First-principles data

1. gaseous RhCp(PH3), name: (cyclopentadienyl)(phosphine)rhodium: CCSD(T)//ωB97X-D3(BJ) (remark: not checked against measurements) anion vertical electron detachment energy (VEDE) 1.35 eV
2. gaseous Sn(Me-amd)2, name: bis(N,N'-dimethylacetamidinato)tin: r2SCAN-D4//ωB97X-D3(BJ) (remark: not checked against measurements; the ion is at best metastable) anion vertical detachment energy (after anion rearrangement) 1.65 eV
3. gaseous Cu(nacnac)(OH2), name: aqua(N,N'-dimethyl-2,4-pentanediiminato)copper: ωB97M-V//ωB97X-D3(BJ) (remark: not checked against measurements; the ion is at best metastable) vertical detachment energy of the anion (weakly bound fragments) 0.32 eV
4. gaseous WCp(CO), name: carbonyl(cyclopentadienyl)tungsten: CCSD(T)//ωB97X-D3(BJ) (remark: not checked against measurements; a ground state's spin is unsure; spin-contaminated; the ion may have a lower form) anion vertical electron detachment energy (VEDE) 1.19 eV
5. gaseous Pt(OH)(dmap), name: (1-dimethylamino-2-propoxo)(hydroxo)platinum: ωB97M-V//ωB97X-D3(BJ) (remark: not checked against measurements; spin-contaminated; lacks the spin-orbit correction) anion vertical electron detachment energy (VEDE) 1.89 eV
6. gaseous BCl2(hmds), name: (bis(trimethylsilyl)amino)dichloroborane: B2GP-PLYP-D3(BJ)//ωB97X-D3(BJ) (remark: not checked against measurements; the ion is at best metastable) anion vertical electron detachment energy (VEDE) 1.48 eV